Compound	Case	Method	Remark	Vibrational frequency in the harmonic approximation [1/cm]	Harmonic wavenumber ν̃ of the deuterated analogue (D instead of H) [1/cm]
bare Mo(110)	band of the Mo-N stretch of NH2 bonded to Mo and N (mixed with the skeletal bend at NH bonded to two Mo and N; antisymmetric Mo-N stretch of NH bonded to two Mo and N; one mode per cell) at the reacting site after the step N2H4 → NHNH2* + H* (N2H4 dissociates at a bond to H), 1.1 nm² cell	r2SCAN+rVV10	such values missed their lab check in r2SCAN+rVV10; the product may have lower forms	405	369